{"compound": "cubic scandium trialuminide", "space_group": "Pm-3m, No. 221", "system": "scandium self-interstitial", "method": "RPBE", "remark": "not checked against measurements; its lowest form is Sc on Al's site plus Al interstitial", "effective formation energy (stoichiometric crystal at 300 °C) [eV]": 3.85, "binding energy (positive if they attract) (Sc on Al's site and Al interstitial) [eV]": 0.50}
{"compound": "a-Si3N4 with an areal density of 4.3 per nm² for NH2 and 4.3 per nm² for NH", "system": "reaction N-H* + RuCp2 → N-Ru(C5H5)* + CpH (RuCp2 = bis(cyclopentadienyl)ruthenium) at a full inhibitor layer of butanal (bound by butanal → C4H8O*; 0.9 per nm²), cell footprint 1.16 nm², gas pressure set to 10 Pa", "method": "transition-state theory on HSE06-D3(BJ)//r²SCAN+rVV10", "remark": "not checked against measurements; its edge-sharing tetrahedra may be unusually reactive; one patch of a glass that a learned potential made; the slab has a lower form; with estimated vibrations", "Arrhenius activation energy of the reaction from the adsorbed state (250 °C) [eV]": 2.56, "log10 of the rate constant of the reaction from the adsorbed state in s⁻¹ (250 °C)": -12.9, "log10 of the reverse rate constant in s⁻¹ (250 °C)": 7.4, "Arrhenius activation energy of desorption of the gaseous product (250 °C) [eV]": 0.97, "log10 of the rate constant of desorption of the gaseous product in s⁻¹ (250 °C)": 9.0, "log10 of the reaction probability per collision (250 °C)": -20.7}
{"compound": "CH3N(CH3)CH2CN(CH3)CH3* fragmentation step giving CH3N(CH3)CH2C* + N(CH3)2* on a NiAl(110) slab with an Al/Ni mixed termination", "method": "optB88-vdW//rev-vdW-DF2", "remark": "not checked against measurements", "reaction energy (each species adsorbed separately) [eV]": -0.24}
{"compound": "InGaZnO4 (amorphous)", "system": "random atom, defectless", "method": "r²SCAN ΔSCF", "remark": "not checked against measurements; a learned potential made the glass", "core-level O 1s binding-energy shift (relative to its element's mean in the defect-free film, mean over the 7 sites where it's bonded to 1 In, 1 Ga and 2 Zn) [eV]": 0.03, "core-level Zn 2p binding-energy shift (relative to its element's mean in the defect-free film, mean over 16 sites) [eV]": -0.09, "core-level Zn 2p binding-energy shift (relative to its element's mean in the defect-free film, lowest of 16 sites) [eV]": -0.52, "core-level Zn 2p binding-energy shift (relative to its element's mean in the defect-free film, highest of 16 sites) [eV]": 0.63, "scatter (1σ) of the core-level Zn 2p binding-energy shift (over 16 sites) [eV]": 0.32, "core-level Zn 2p binding-energy shift (relative to its element's mean in the defect-free film, mean over the 10 sites where it's bonded to 4 O) [eV]": -0.08}
{"compound": "3C-silicon carbide", "space_group": "F-43m, No. 216", "system": "substitutional strontium on the carbon site", "method": "r²SCAN with HSE06 band edges", "remark": "not converged with the cell's size", "transition level above valence band (+2/+1) [eV]": 1.56, "transition level below conduction band (+2/+1) [eV]": 0.66}
{"compound": "oxidative attack of aqueous HO2⁻ on the Si–Ge bond of the SiH2(OH)–Ge(GeH3)3 cluster model of SiGe", "system": "extra explicit H2O: 3, etchant: 1 mol/L, reaction type: multistep oxidation", "method": "ωB97M-V/C-PCM//B3LYP-D4", "remark": "this method missed its lab check", "Gibbs energy of the reactant complex relative to the separated reactants (25 °C) [kJ/mol]": -13.9, "Gibbs energy of the first transition state relative to the separated reactants (Si-O forms, 25 °C) [kJ/mol]": 15.2, "Gibbs energy of the intermediate relative to the separated reactants (adduct, 25 °C) [kJ/mol]": -27.7, "Gibbs energy of the second transition state relative to the separated reactants (Ge-O forms, Si-Ge breaks, O-O breaks and H transfer, 25 °C) [kJ/mol]": -3.1, "Gibbs energy of the product complex relative to the separated reactants (25 °C) [kJ/mol]": -439.9}
{"compound": "Gd-doped wurtzite AlN with Gd on 16.7% of cation sites", "system": "unstressed, disorder represented by a single Al40Gd8N48 quasirandom cell", "method": "DFT-HSE06", "static permittivity perpendicular to c (at fixed strain)": 9.27, "static permittivity along c (at fixed strain)": 11.39}
{"compound": "NH2NH on Rh(111) in the presence of preadsorbed acac (1.3 ligands/nm²)", "system": "1.57 nm² cell, acac: acetylacetonate", "method": "rev-vdW-DF2", "remark": "this method missed its lab check on clean surfaces; the clean surface's cell may differ in width", "change in adsorption energy from the clean surface (positive if weaker) [eV]": -0.05}
{"compound": "the reaction Ti(CH3)* → Ti(CH2)* + H* on N/Ti-terminated TiN(100)", "method": "r²SCAN+rVV10//rev-vdW-DF2", "remark": "the same calculation in rev-vdW-DF2 missed its lab check; the program warned about an electronic state; the barrier may be too low, as DFT didn't follow the whole path; the top lies below the separated reactants or products", "activation barrier from the adsorbed reactant [eV]": 0.64}
{"compound": "hydroxylated α-cristobalite SiO2(101) (single silanols, 4.9 OH/nm²)", "system": "surface O atom (bonded to Si, and to Zr of the adsorbate; 0.1 Å above the adsorbate-free surface's top heavy atom) beside reacted ZrCp(NMe2)3 (turned into C11H24N3Zr (with H from the slab, on O)), adsorbed at an areal density of 0.61/nm²", "method": "PBEsol ΔSCF on r²SCAN+rVV10 geometries", "remark": "its lab check passed, but had no case like this; other products may be lower", "core-level O 1s binding energy (from the vacuum level of the adsorbate-free surface, calibrated to one measured line) [eV]": 536.18, "core-level O 1s binding-energy shift (relative to the substrate's own line) [eV]": -1.76}
{"compound": "gaseous Zn(CF3)", "system": "name: (trifluoromethyl)zinc", "method": "r²SCAN-D4//ωB97X-D3(BJ)", "remark": "not checked against measurements", "vertical ionization energy [eV]": 8.55, "adiabatic ionization energy [eV]": 8.25, "vertical electron affinity [eV]": 1.37, "adiabatic electron affinity [eV]": 1.62, "anion vertical detachment energy [eV]": 1.95}
{"compound": "cubic nickel disilicide(211)", "space_group": "Fm-3m, No. 225", "method": "r²SCAN+rVV10//rev-vdW-DF2", "remark": "not checked against measurements", "surface energy [J/m2]": 1.7}
{"compound": "OH-terminated amorphous HfO2 (6.7 OH/nm²)", "system": "reaction O-H* + HfCl4 → O-HfCl3* + HCl (first ligand exchange), lateral cell area of 1.19 nm²", "method": "rev-vdW-DF2//r²SCAN+rVV10", "remark": "not checked against measurements; one patch of a glass that a learned potential made", "adsorption energy before reaction (negative if bound) [eV]": -2.37, "reaction energy (from the separated reactants to the separated products) [eV]": -1.23, "reaction energy (from the separated reactants to the adsorbed products, before desorption) [eV]": -1.53, "desorption energy of the gaseous product [eV]": 0.30}
{"compound": "B3 aluminum arsenide", "system": "substitutional oxygen on the arsenic site, most favourable atomic arrangement for each defect charge", "method": "DFT-r2SCAN", "remark": "not checked against measurements", "relaxation volume (charge 0) [Å³]": -21.7, "slope of the formation energy with tensile biaxial strain in the (001) plane (charge 0) [meV/%]": 108, "slope of the formation energy with tensile strain under uniaxial stress along [110] (charge 0, minimum over orientations) [meV/%]": 8, "slope of the formation energy with tensile strain under uniaxial stress along [110] (charge 0, maximum over orientations) [meV/%]": 98}
{"compound": "isolated neutral Al–Cs atom pair", "system": "lowest-energy electronic solution found, classical scattering integral over the repulsive part of the pair potential, energy as ECM", "method": "scalar-relativistic PBE0", "remark": "not checked against measurements", "momentum-transfer cross section (at 100 eV) [Å²]": 4.59, "momentum-transfer cross section (at 300 eV) [Å²]": 2.53, "momentum-transfer cross section (at 1000 eV) [Å²]": 1.25, "momentum-transfer cross section (at 3000 eV) [Å²]": 0.584}
{"compound": "aqueous complexation reaction [Fe(H2O)6]³⁺ + C2F3O2⁻ = [Fe(C2F3O2)(H2O)5]²⁺ + H2O", "system": "ligand, in any protonation state: trifluoroacetate", "method": "ωB97M-V/C-PCM//B3LYP-D4 with no outer waters", "remark": "the same calculation in ωB97M-V/SMD missed its lab check", "log10 of the binding constant at 25 °C": 13.1}
{"compound": "antipolar orthorhombic (Pbca) HfO2 doped with 6.25 cat.% Al, charge-compensated by oxygen vacancies on 1.56% of the O sites", "system": "Hf30Al2O63 SQS supercell, one configuration, matched to the polar phase's (111) plane at -3% biaxial strain, own lowest-energy orientation", "method": "r²SCAN+rVV10", "volume per cation site [Å³]": 31.41, "mean in-plane stress (positive if tensile) [GPa]": -13.0}
{"compound": "gaseous WH2Cl2⁺", "system": "doublet, cation of: dichlorodihydridotungsten", "method": "ωB97X-D3(BJ)", "W-H distance (center to ligand) [Å]": 1.671, "W-Cl distance (center to ligand) [Å]": 2.156, "Cl-W-Cl angle [degrees]": 135, "smallest Cl-W-H angle [degrees]": 104, "largest Cl-W-H angle [degrees]": 105, "H-W-H angle [degrees]": 98}
{"compound": "substitutional P (Ni site) at the (110) twin boundary of NiSi in the MnP structure", "system": "solute coverage 2.94 atoms/nm²", "method": "DFT-r2SCAN", "shortest P-Ni distance [Å]": 2.28, "shortest P-Si distance [Å]": 2.29, "Bader charge of the P solute [e]": -1.38, "expansion normal to the boundary, relative to the clean one [Å]": 0.14}
{"compound": "amorphous TiO2 with 4.1 OH per nm²", "system": "reaction O-H* + HfCl4 → O-HfCl3* + HCl at a full inhibitor layer of acetylacetone (enol) (bound by Hacac + OH* → C5H7O2* + H2O; 2.0 per nm²), 1.46 nm² cell", "method": "ωB97M-V//r²SCAN+rVV10", "remark": "not checked against measurements; one patch of a glass that a learned potential made", "transition-state energy (relative to the separated reactants) [eV]": -1.24, "activation barrier (from the adsorbed state) [eV]": 0.87, "shift of the transition-state energy by the inhibitor (inhibited less uninhibited surface, each at its best site) [eV]": 0.20, "reaction energy (from the separated reactants to the adsorbed products) [eV]": -1.59, "reaction energy (from the separated reactants to the separated products) [eV]": -1.19}
{"compound": "amorphous phase of ZrSiO4", "system": "one He atom, closest guest–host pair He···O at 2.18 Å, in one cell's bottleneck, bounded by a ring of 2 Zr, 3 Si and 5 O and centred 1.96 Å from the nearest atom of the glass without the guest", "method": "r²SCAN+rVV10", "remark": "this method missed its lab check on average over such films; a learned potential made the glass", "barrier to permeation (highest point of the easiest path through the glass, relative to the free gas) [eV]": 0.69, "barrier to diffusion (highest point of the easiest path through the glass, relative to the lowest site) [eV]": 0.69, "zero-point correction to the barrier to permeation [eV]": 0.07}
{"compound": "gas-phase dissociation SiCl3(OiPr)⁺ → SiCl3 + OiPr⁺ (rearranged)", "method": "ωB97M-V//ωB97X-D3(BJ)", "remark": "not checked against measurements", "dissociation energy at 0 K [eV]": 0.61}
{"compound": "first transition state in the aqueous cleavage of the Si-O bond of Si((CH2)3NH2)(OH)2-OSiH3 (a cluster model of a low-k film or a silane's monolayer) by F⁻", "system": "3 further explicit waters, etchant at 1 mol/L, associative path; at this point: Si-F forms", "method": "B3LYP-D4/C-PCM", "Si-O distance (bond to the leaving group) [Å]": 1.710, "magnitude of the imaginary frequency [cm-1]": 116, "Si-F distance (forming bond) [Å]": 2.114, "angle between the forming bond and the bond to the leaving group [degrees]": 174}
{"compound": "amorphous 4:2:3 indium-gallium-zinc oxide", "system": "metal with a share of the trapped electrons at interstitial H (charge -1; with two electrons trapped on metals)", "method": "DFT-r2SCAN", "remark": "such values missed their lab check; a learned potential made the glass; some sites include a lasting rearrangement of the glass; most sites are probably less stable than at charge +1", "size of the quadrupole coupling C_Q of ⁷¹Ga (mean over 4 sites where that is Ga) [MHz]": 17.9, "size of the quadrupole coupling C_Q of ⁷¹Ga (lowest of 4 sites where that is Ga) [MHz]": 7.2, "size of the quadrupole coupling C_Q of ⁷¹Ga (highest of 4 sites where that is Ga) [MHz]": 28.1, "scatter (1σ) of the size of the quadrupole coupling C_Q of ⁷¹Ga (over 4 sites where that is Ga) [MHz]": 8.6}